Computed values

| Formula | Space group | Method | Formation energy per atom [eV atom⁻¹] |
|---|---|---|---|
| Zr2VRh3 | Immm | RPA@r²SCAN | -0.65 |